First-principles data

According to DFT-r2SCAN, SrCa2Al4O9 in R32 has a mass per unit volume of 4.117 g/cm^3, an avg. NN distance rNN of 1.975 angstrom, an a of 5.232 angstrom, a length of lattice vector c of 21.42 angstrom and an average Al-site bond length (6 nearest neighbors) of 1.927 angstrom.
At the GFN1-xTB (tight binding) level, PtS in P42/mmc (+0.75% biaxial strain in the (001) plane) (remark: doubtful: it relaxed to a cell whose proportions differ from the given one's by over 8%; without LO-TO splitting) shows a top zone-centre optical mode of 372 1/cm.
At the MACE-MPA-0 (machine-learned potential) level, PbNiPt2O6 in Cmmm shows a G_VRH of 53.96 GPa, a modulus of elasticity (Hill average) of 145.0 GPa, a νH of 0.343, an aggregate compressional wave velocity VP of 4.763 km s⁻¹, a polycrystalline shear wave velocity of 2.327 km s⁻¹ and a Debye characteristic temperature from elastic data of 335.0 K.
According to PET-OMat-S (machine-learned potential), Sc4PtNi2Ga in R-3m has a lowest q = 0 optical phonon frequency ν_opt (minus sign if imaginary) of 50.28 1/cm.
According to HSE06+D3, tetragonal CHN (under 0.5 GPa pressure) has a calculated VBM–CBM gap of 8.2 eV.
According to HISS, LaAgGa in P63/mmc has a calculated VBM–CBM gap of 0.0 eV.
At the SevenNet-l3i5 (machine-learned potential) level, Zr2NbGe2 in P4/mbm (remark: without LO-TO splitting) shows a top zone-centre optical mode of 262 1/cm.
At the DFT-r2SCAN level, HfNi4Zn2Ge in P4/mmm shows a stiffness matrix element C33 of 193.9 GPa, a stiffness matrix element C44 of 85.51 GPa, a νH of 0.355, an aggregate compressional wave velocity VP of 4.913 km s⁻¹, a polycrystalline shear wave velocity of 2.331 km s⁻¹ and a Debye characteristic temperature from elastic data of 334.0 K.
At the DFT-r2SCAN level, BeZnSeTe in I-4m2 shows a cell volume per atom of 23 Å³ per atom.
At the rVV10 level, C4H9NO4Se in Pc shows a mh* (harmonic average over directions) of 2.252 m_e.
At the DFT-PBEsol level, ZrSi5C6 in P-4m2 shows a conduction-band effective mass of 0.84 m_e.
At the DFT-PBEsol level, PtCoAl in P63/mmc shows an incompressibility of 205 GPa.
At the HSE06+D3 level, WCl6 in R-3 (under 6 GPa pressure) shows a calculated VBM–CBM gap of 2.2 eV.
According to DFT-r2SCAN, Ba2LaTaO6 in C2/m (ε_[100] = -1%, uniaxial) (remark: doubtful) has a conduction-band effective mass of 0.79 m_e.
At the MEAM (force field) level, WNi7 in Fm-3m (ε_[111] = +1.6%, uniaxial) shows a strain energy Es of 3.421 meV atom⁻¹ and a uniaxial stress (+ tensile, − compressive) of 5.952 GPa.
At the r2SCANh level, Cu2HgSnSSe3 in Cm (-1.5% uniaxial strain along [001], other dimensions held) shows a calculated lowest direct bandgap of 0.380 eV.